- the reaction Co(CO)* → Co* + CO* on Co/Si-terminated CoSi(100) precovered with 13.7 Si per nm², 1.17 nm² cell: rev-vdW-DF2 (remark: this method puts whole depositions too far uphill; an adsorbed state may be short-lived) reaction energy with each species adsorbed separately 1.21 eV
- a-SiO2 (4.1 OH/nm²), reaction OH* + BuNH2 → C4H10N* + H2O (BuNH2 = butylamine), 1.45 nm² cell: ωB97M-V//r²SCAN+rVV10 (remark: not checked against measurements; one patch of a glass that a learned potential made; the gaseous product is hardly bound there; the slab has a lower form) reaction energy to the adsorbed products, relative to the separated reactants 0.19 eV
- reaction SiF* → F* + Si* on Ni/Si-terminated NiSi(010) (axes b < a < c): RPBE//rev-vdW-DF2 (remark: not checked against measurements) reaction energy with each species adsorbed separately 0.11 eV
- the reaction Al(CH3)3* + MoOCl4* → Al(CH3)3Cl* + MoOCl3* on Mo(110): r²SCAN+rVV10//rev-vdW-DF2 (remark: this method puts whole depositions too far uphill; a pose with a barely broken bond is lower) reaction energy with each species adsorbed separately 0.26 eV
- reaction CH2CHCH* + O* → CH2CHC* + OH* on the Ir(111) surface: r²SCAN+rVV10//rev-vdW-DF2 (remark: not checked against measurements) reaction energy with each species adsorbed separately 0.05 eV
- RuOF* → RuF* + O* on Ru(0001): r²SCAN+rVV10//rev-vdW-DF2 (remark: this method puts whole depositions too far uphill) reaction energy with each species adsorbed separately -0.90 eV
- Cl atom transfer from adsorbed WO2Cl2 to the Si-terminated (112) surface of tetragonal WSi2, leaving WO2Cl*: rev-vdW-DF2 (remark: this method puts whole depositions too far uphill) reaction energy with each species adsorbed separately -0.85 eV
- CHCHCHC* → CHCHC* + CH* on Al/Sc-terminated Al3Sc(111): RPBE//rev-vdW-DF2 (remark: not checked against measurements) reaction energy with each species adsorbed separately 0.71 eV
- decomposition of the CoCl adsorbate to Co and Cl adatoms on cobalt (0001): RPBE//rev-vdW-DF2 (remark: this method puts whole depositions too far uphill) reaction energy with each species adsorbed separately 0.21 eV
- RhCl3* → RhCl2* + Cl* on Rh(211): RPBE//rev-vdW-DF2 (remark: this method puts whole depositions too far uphill) reaction energy with each species adsorbed separately -0.63 eV
- CH2C(a) → CHC(a) + H(a) on the Si-terminated (111) face of TiSi2, Strukturbericht C54: rev-vdW-DF2 (remark: not checked against measurements) reaction energy with each species adsorbed separately 0.28 eV
- loss of one F atom from adsorbed SiH3F to the surface, forming SiH3* and F*, on Si-terminated TaSi2(10-12): r²SCAN+rVV10//rev-vdW-DF2 (remark: not checked against measurements) reaction energy with each species adsorbed separately 0.03 eV